Simulation summary

Compound; Symmetry; Case; Functional; Remark; Result
AlInSc2N4; P4/mmm; -; MACE-MPA-0+D3(BJ) (machine-learned potential); without LO-TO splitting; highest-frequency Γ mode without LO–TO splitting 703 cm-1
(110)-oriented Rh3NbTi2 surface; P4/mmm; 6.2 Å slab; DFT-HSE06; doubtful: it includes the strain energy of another functional's geometry; surface energy 2.1 J/m2
Ti2Ni2GeSi; Pmc21; -; r2SCAN+rVV10; -; theoretical electronic band gap 0.0 eV
Sc7Si2Te2; Imm2; substitutional Al impurity at the Si site, on 1 of 6 sublattice sites; DFT-r2SCAN; -; ΔE_sub 1.2 eV
(110)-oriented AlZn3Zr4 surface; P4/mmm; 6.5 Å slab; DFT-HSE06; -; density of states within about 0.2 eV of the Fermi energy 0.865 states/eV per atom
SrBaGeS4; P21/m; -; DFT-HSE06; -; median photon energy of the optical transitions 7.580 eV
Ga4Au3MgSr2; P-4m2; neutral Mg self-interstitial, calculated in a cell of 30 atoms; r2SCAN-L; -; density of states within about 0.4 eV of the Fermi energy 0.454 states/eV per atom
TiNbSi; P31m; Mo substituting for Ti, 1 in 9; DFT-r2SCAN; -; ΔE_sub 1.0 eV
HfZrS2Te2; Cm; sheet, 2 layers; HISS; -; conduction band minimum below the vacuum level 4.9 eV
MoCoNi2; I4/mmm; -; DFT-r2SCAN; -; density of states within about 0.4 eV of the Fermi energy 1.067 states/eV per atom
(100)-oriented Sb2OS2 surface; Cmc21; 5.8 Å slab; DFT-r2SCAN; doubtful: the cells may differ in a second way, such as a distortion that only some of them made, so their differences needn't come from the stated change; theoretical lowest direct band-gap energy E_dir 0.933 eV
AgP2F12; P-1; nanosheet, number of layers: 1; rVV10; -; work function φ 9.6 eV
CoRuNi4Cu6; Cm; -; PET-OMat-S (machine-learned potential); -; bulk elastic modulus 167 GPa
(11-20)-oriented SnPb2SeTe2 surface; P3m1; 11.1 Å slab; MS0; -; ionization potential (IP) 4.7 eV
GaCr8Ta3; P3m1; neutral Ta vacancy defect (next to 12 Cr, 3 Ga and 1 Ta), 36-site supercell, all Δμ = 0 relative to the elemental phases; r2SCAN+rVV10; -; defect formation enthalpy ΔH_f 5.4 eV
AlGaAu2Ca; P4/nmm; neutral Au vacancy defect (4-fold site), calculated in a cell of 30 atoms; r2SCAN+D3(BJ); -; density of states within about 0.4 eV of the Fermi energy 0.409 states/eV per atom
Cu2Pd3Mg; -; (10-10) slab, parent-cubic {211} orientation, thickness of about 7 Å, with replacement of the outermost copper by gold; DFT (LDA); -; density of states within about 0.2 eV of the Fermi energy 0.334 states/eV per atom
(10-10)-oriented Cu5Ni surface; P-3m1; 8.7 Å slab; DFT-r2SCAN; -; magnetization M 0.1 μB/atom
(100)-oriented SnNi2La2 surface; P4/mbm; 7.5 Å slab; DFT-r2SCAN; -; surface energy 1.1 J/m2
Sc4GeAsTe2; P2/m; substitutional Al impurity at the As site, on 1 of 4 sublattice sites; DFT (LDA); doubtful: it includes the strain energy of another functional's geometry; ΔE_sub 3.3 eV
HfZr2CN2; I4/mmm; (001) surface, 13.8 Å film; MS0; -; density of states within about 0.2 eV of the Fermi energy 0.254 states/eV per atom
La8GeSe4S3; R-3m; -; DFT-PBEsol; -; "density of states within about 0.4 eV of the Fermi energy 0.496 states/eV per atom; Hill shear modulus 40.38 GPa; VRH Young's modulus 103.3 GPa; c11 129.6 GPa; c12 41.32 GPa; c13 62.98 GPa"
(010)-oriented AgNa2Cl3 surface; Immm; 11.1 Å slab; HSEsol; -; ionization potential (IP) 6.7 eV
Mg2Co2Si; P4/mbm; -; DFT-HSE06; -; theoretical electronic band gap 0.0 eV
Mg2TiAu3; P4/mmm; (110) surface, 4.5 Å film; vdW-DF-C09; -; magnetization M 0.2 μB/atom
TaAu5; P4/mmm; (110) surface, 4.1 Å film; r2SCAN+SOC; -; density of states within about 0.2 eV of the Fermi energy 0.551 states/eV per atom
AgMg3Ba4; P4/mmm; substitutional Au impurity at the Mg site (14-fold site), on 1 of 12 sublattice sites; DFT-PBEsol; -; ΔE_sub -1.0 eV
ZnCa3O4; Pmn21; substitutional N impurity at the O site (site 3 of 3), on 1 of 16 sublattice sites; DFT-PBEsol; -; "theoretical largest gap near E_F 1.755 eV; theoretical electronic gap between occupied and empty levels 0.241 eV"
GaMo2TiC2; P63/mmc; -; DFT-r2SCAN; -; "unit cell dimension a 2.995 Å; c-axis length 18.57 Å"
Rb2TeO2F4; I4/m; -; DFT-PBEsol; -; bulk elastic modulus 13 GPa
Ga2Cd4AuAgO8; C2; -; DFT-r2SCAN; -; "average distance from Ag to its 4 nearest neighbors 2.340 Å; average distance from Au to its 4 nearest neighbors 2.363 Å"
Nb2TiC2; C2/c; -; PET-MAD-S 1.6 (machine-learned potential); -; E_form -0.8 eV per atom